[DFT-r2SCAN] Co1 Si1 Zr1 (space group Pnma), neutral V_Zr, Zr-rich: defect formation enthalpy ΔHf = 4.23 eV
[r2SCAN+rVV10] S3 Ta1 (space group C2/m), neutral V_S, site 4i at 0.45 0 0.59, S-rich: defect formation enthalpy ΔHf = 0.84 eV